DFT results

crystal; space group; case; theory; result
double perovskite NaLa2OsO6; -; (001) slab, terminated by half a layer of La over O, from the bulk band edges; DFT (r2SCAN); electron affinity 1.39 eV
BaPd5 intermetallic; P6/mmm; (10-11) slab, terminated by half a layer of Pd over Pd and Pd; DFT (r2SCAN); work function 4.29 eV